DFT results

Mo(110), with half a layer of O in threefold hollows (2×1), reaction [C4H9S]* + MoCl5 → Cl* + [C4H9S]MoCl4 at a full inhibitor layer of butanethiol (bound by BuSH → C4H9S* + ½ H2; 5.0 per nm²), 1.82 nm² cell, gas at 10 Pa / transition-state theory on r2SCAN+rVV10 (remark: not checked against measurements; an unconfirmed saddle; each molecule is taken to wait as the bound ion; with estimated vibrations) / log10 of the rate constant of the reverse reaction in s⁻¹ at 400 °C: 1.8 / log10 of the reactive sticking probability at 400 °C: -3.4
bare (111) face of copper, reaction HfCp(OMe)3 → Hf(C5H5)(OMe)2* + OMe* (HfCp(OMe)3 = (cyclopentadienyl)trimethoxohafnium) at a full inhibitor layer of acetylacetone (enol) (bound by Hacac → C5H7O2* + ½ H2; 2.7 per nm²), supercell area 1.48 nm², p_gas = 10 Pa / transition-state theory on rev-vdW-DF2//r2SCAN+rVV10 (remark: not checked against measurements; a product has no bond to the surface, and might desorb; an unconfirmed saddle; the inhibitors move aside, over an unknown barrier; with estimated vibrations) / log10 of the rate constant of the reverse reaction in s⁻¹ at 250 °C: 5.6
wurtzite CoO(0001) with 5.7 bridging OH per nm² (a model of cobalt's native oxide), carrying the product of Ru(dmbd)(CO)3 → Ru(dmbd)(CO)2* + CO, reaction Ru(dmbd)(CO)2* + H2 → Ru(dmbd)(CO)2(H2) (which leaves the surface), supercell area 1.40 nm², p_gas = 10 Pa / transition-state theory on optB88-vdW//r2SCAN+rVV10 (remark: not checked against measurements; other bonds change too; this method nearly closes the oxide's gap) / log10 of the rate constant of the reverse reaction in s⁻¹ at 250 °C: 7.6 / E_a,des of the gaseous product at 250 °C (Arrhenius): 1.08 eV / log10 of the rate coefficient for desorption of the gaseous product in s⁻¹ at 250 °C: 7.7
pristine (100) surface of TiN, reaction [C4H9S]* + AlHMe2 → Me* + [C4H9S]AlHMe (AlHMe2 = hydridodimethylaluminium) at a full inhibitor layer of butanethiol (bound by BuSH → C4H9S* + ½ H2; 5.6 per nm²), supercell area 1.78 nm², p_gas = 10 Pa / transition-state theory on rev-vdW-DF2//r2SCAN+rVV10 (remark: not checked against measurements; from a constrained structure, not a true saddle; in the adsorbed product the ligand only bridges to the surface; other bonds change too; the reference layer relaxed to a lower form; the top may be a constrained point on the way into the layer; with estimated vibrations) / log10 of the rate constant of the reverse reaction in s⁻¹ at 250 °C: 8.4
bare (110) face of tungsten, reaction C3H7O* → C3H7* + O* at a full inhibitor layer of isopropanol (bound by iPrOH → C3H7O* + ½ H2; 4.0 per nm²), 1.48 nm² periodic slab model / transition-state theory on r2SCAN+rVV10 (remark: this method missed its lab check on layers' densities and losses; a higher saddle may lie on the way; an unconfirmed saddle; an upper limit; its electronic state is in doubt; the products may lie far above their lowest places; with estimated vibrations) / log10 of the rate constant of the reverse reaction in s⁻¹ at 250 °C: -0.6
a-SiO2 with an OH site density of 4.1 sites/nm², reaction O-H* + SiHCl3 → O-SiHCl2* + HCl, supercell area 1.45 nm², p_gas = 10 Pa / transition-state theory on ωB97M-V//r2SCAN+rVV10 (remark: r2SCAN+rVV10 missed its lab check on sticking probabilities; a lower path may exist; one patch of a glass that a learned potential made; the reference surface relaxed to a lower form; the slab has a lower form) / log10 of the rate constant of the reverse reaction in s⁻¹ at 250 °C: 1.9
hydroxylated m-ZrO2(-111) with 4.5 × 10¹⁴ bridging OH/cm², reaction O-H* + HfCp2Cl2 → O-Hf(C5H5)Cl2* + CpH (HfCp2Cl2 = dichlorobis(cyclopentadienyl)hafnium), supercell area 1.33 nm², p_gas = 10 Pa / transition-state theory on optB88-vdW//r2SCAN+rVV10 (remark: r2SCAN+rVV10 missed its lab check on sticking probabilities; a higher saddle may lie on the way; a lower path may exist; other bonds change too) / log10 of the rate constant of the reverse reaction in s⁻¹ at 250 °C: 9.1 / log10 of the reactive sticking probability at 250 °C: -0.1
bare (111) face of platinum, reaction Ru(acac)2(CO)2 → C12H13O6Ru* + H* (by C-H scission; Ru(acac)2(CO)2 = bis(acetylacetonato)dicarbonylruthenium), supercell area 1.67 nm², p_gas = 10 Pa / transition-state theory on rev-vdW-DF2//r2SCAN+rVV10 (remark: this method missed its lab check on sticking probabilities) / log10 of the rate constant of the reverse reaction in s⁻¹ at 250 °C: 3.4
amorphous HfO2 with 6.7 OH per nm², reaction [C2H5O]* + Hf(NEtMe)4 → NEtMe* + [C2H5O]Hf(NEtMe)3 (Hf(NEtMe)4 = tetrakis(ethylmethylamido)hafnium) at a full inhibitor layer of ethanol (bound by EtOH + OH* → C2H5O* + H2O; 5.9 per nm²), less one molecule per cell,, 1.19 nm² cell, gas at 10 Pa / transition-state theory on rev-vdW-DF2//r2SCAN+rVV10 (remark: not checked against measurements; from a constrained structure, not a true saddle; one patch of a glass that a learned potential made; with estimated vibrations) / log10 of the rate constant of the reverse reaction in s⁻¹ at 250 °C: -3.3 / log10 of the reactive sticking probability at 250 °C: -22.3
uncovered cubic TaN(100) in a distorted form, reaction MoO2Cl2 → MoOCl2* + O* at a full inhibitor layer of aniline (bound by aniline → C6H6N* + ½ H2; 3.9 per nm²), supercell area 1.54 nm², p_gas = 10 Pa / transition-state theory on r2SCAN+rVV10 (remark: not checked against measurements; from a constrained structure, not a true saddle; its electronic state is in doubt; other bonds change too; the ideal slab's distortion is peculiar to this cell; with estimated vibrations) / log10 of the rate constant of the reverse reaction in s⁻¹ at 400 °C: -5.9 / log10 of the reactive sticking probability at 400 °C: 0.0
bare (0001) face of ruthenium, reaction Hf(MeCp)2Me2 → C14H19Hf* + H* (by C-H scission; Hf(MeCp)2Me2 = dimethylbis(methylcyclopentadienyl)hafnium), supercell area 1.57 nm², p_gas = 10 Pa / transition-state theory on r2SCAN+rVV10 (remark: this method missed its lab check on sticking probabilities; a higher saddle may lie on the way; a lower path may exist; with estimated vibrations) / log10 of the rate constant of the reverse reaction in s⁻¹ at 250 °C: 7.4 / log10 of the reactive sticking probability at 250 °C: 0.0
GaN(0001) with 0.75 ML OH + 0.25 ML H2O on the surface Ga atoms, reaction O-H* + Ru(tmm)(CO)3 → O-Ru(CO)3(tmm·H)* (Ru(tmm)(CO)3 = tricarbonyl(trimethylenemethane)ruthenium), supercell area 1.05 nm², p_gas = 10 Pa / transition-state theory on rev-vdW-DF2//r2SCAN+rVV10 (remark: this method missed its lab check on sticking probabilities; includes a surface proton's move; other bonds change too; the polar slab has an unscreened field; the slab has a lower form; with estimated vibrations) / log10 of the rate constant of the reverse reaction in s⁻¹ at 250 °C: 6.6